{"compound": "In2SeTe (GaSe structure) bilayer, layers ordered Se-In-In-Te then Te-In-In-Se going up, under AbbA BccB → AbbA CaaC sliding", "system": "stacking listed bottom to top, anions in uppercase", "method": "optB86b-vdW", "remark": "not checked against measurements", "lattice parameter fixed to that of the isolated monolayer [Å]": 4.169, "electrostatic potential step change (top − bottom, in vacuum) [mV]": 75.2, "switchable 2D polarisation (half the magnitude of the change in vertical dipole per unit area) [pC/m]": 0.333, "2D stiffness coefficient C11 of a single layer [N/m]": 47.5, "2D stiffness coefficient C12 of a single layer [N/m]": 12.4}